Computed values

[r2SCAN+U] NaV(SO4)2 (R-3): magnetisation = 0.16 T
[r2SCAN+U] CrAlF6 (R-3, rhombohedral): magnetisation = 0.39 T
[DFT (r2SCAN)] Pd12CoMn3 (P4/mmm, tetragonal): magnetisation = 0.89 T, spin polarisation at Fermi level = -50 %
[DFT (r2SCAN)] Gd3AsS5Cl2 (Cc, monoclinic): magnetisation = 0.33 T